Ni-Al compound Ni5Al (Cmmm) by HSE06 (remark: doubtful) → ΔH_f -0.32 eV/atom
ZnAs2 (Pna21) by HSE06 → ΔH_f -0.24 eV/atom; vs observed: ZnAs2 (P21/c): formation enthalpy = -41.8 kJ/mol (single crystal, 298.15 K)
lanthanum iron fluoride (LaFeF6) (Fm-3m) by HSE06 → ΔH_f -3.48 eV/atom
Nb-Au compound NbAu2 (I4/mmm) by BLYP → ΔH_f -0.14 eV/atom
CsSbI6 (R-3m) by PBEsol → ΔH_f -0.72 eV/atom
Ba-Ni-Cd compound BaNi2Cd (R-3m) by HSE06 → ΔH_f -0.03 eV/atom
La-Sc-In compound LaScIn (P4/nmm) by r2SCAN+SOC → ΔH_f -0.46 eV/atom
Ta-Cu compound Ta4Cu3 (P6/mmm) by HSE06 (remark: doubtful: it includes the strain energy of another functional's geometry) → ΔH_f 0.08 eV/atom